When an In atom (bonded to 6 O; 3.93 Å from the defect) (the higher in coupling of 2 such) at an O vacancy with one H 2.8 Å away (charge -1; as H on metal; the missing O was bonded to 2 In, 1 Ga and 1 Zn; the metals nearest to the vacant site are In at 1.5 Å, In at 2.1 Å, Zn at 2.2 Å, Ga at 2.2 Å and Ga at 3.4 Å) in a-InGaZnO (In:Ga:Zn = 3:1:2) is calculated with LAK on r2SCAN geometries (remark: such values missed their lab check, which had only other elements; a learned potential made the glass; metals trap two of the electrons, and in HSE06 such forms are almost never as stable as charge +1), the ¹¹⁵In quadrupolar coupling constant C_Q is 385 MHz. We ran r2SCAN on an In atom (bonded to 6 O; 3.66 Å from the defect) at interstitial H (charge +1; as a hydroxyl; nearest metals In at 2.4 Å, In at 2.4 Å, In at 2.7 Å, Ga at 2.7 Å and Ga at 2.9 Å) in amorphous In-Ga-O with In:Ga = 2:1 (remark: such values missed their lab check, which had only other elements; a learned potential made the glass) and found that its ¹¹⁵In quadrupolar coupling constant C_Q is 153 MHz and its quadrupole asymmetry parameter η is 0.64. When an In atom (bonded to 6 O at 2.10 to 2.31 Å) in amorphous In-Zn-O with In:Zn = 2:1 (defect-free, quenched sample 5) is calculated with r2SCAN with semicore states (remark: such values missed their lab check, which had only other elements; a learned potential made the glass), the ¹¹⁵In quadrupolar coupling constant C_Q is 159 MHz. When an In atom (bonded to 5 O; 2.85 Å from the defect) at two interstitial H from a split H2 (charge 0; as one H on metal and a hydroxyl; the metals nearest to either H are In at 1.8 Å, Zn at 2.3 Å, Zn at 2.4 Å, In at 2.8 Å and In at 2.8 Å) in amorphous In-Zn oxide (In:Zn = 5:1) is calculated with r2SCAN (remark: such values missed their lab check, which had only other elements; a learned potential made the glass), the ¹¹⁵In quadrupolar coupling constant C_Q is -251 MHz and the quadrupole asymmetry parameter η is 0.36. When an In atom (bonded to 5 O at 2.00 to 2.25 Å) in a-InGaZnO (In:Ga:Zn = 4:1:1) (defect-free, quenched sample 5) is calculated with r2SCAN with semicore states (remark: such values missed their lab check, which had only other elements; a learned potential made the glass; the sign means little, as η is near 1), the ¹¹⁵In quadrupolar coupling constant C_Q is -312 MHz. We ran r2SCAN on an In atom (bonded to 5 O; 3.83 Å from the defect) at interstitial H (charge -1; as a hydroxyl; nearest metals Ga at 2.4 Å, Ga at 2.5 Å, In at 2.5 Å, Ga at 3.3 Å and Ga at 3.5 Å) in a-InGaZnO (In:Ga:Zn = 1:4:1) (remark: such values missed their lab check, which had only other elements; a learned potential made the glass; the structure isn't a minimum in HSE06; metals trap two of the electrons, and in HSE06 such forms are almost never as stable as charge +1; includes a lasting rearrangement of the glass) and found that its ¹¹⁵In quadrupolar coupling constant C_Q is 176 MHz and its quadrupole asymmetry parameter η is 0.76. When an In atom (bonded to 5 O; 3.95 Å from the defect) at an O vacancy holding one H (charge +1; as H on metal; the missing O was bonded to 1 In and 2 Ga; nearest metals Ga at 1.8 Å, In at 2.2 Å, Ga at 2.5 Å, Ga at 3.4 Å and Ga at 3.8 Å) in a-InGaZnO (In:Ga:Zn = 2:3:1) is calculated with HSE06 on r2SCAN geometries (remark: such values missed their lab check, which had only other elements; a learned potential made the glass), the ¹¹⁵In quadrupolar coupling constant C_Q is -325 MHz. When an In atom (bonded to 5 O at 2.02 to 2.24 Å) in a-InGaZnO (In:Ga:Zn = 3:1:1) (defect-free, quenched sample 7) is calculated with r2SCAN with semicore states (remark: such values missed their lab check, which had only other elements; a learned potential made the glass), the ¹¹⁵In quadrupolar coupling constant C_Q is -368 MHz.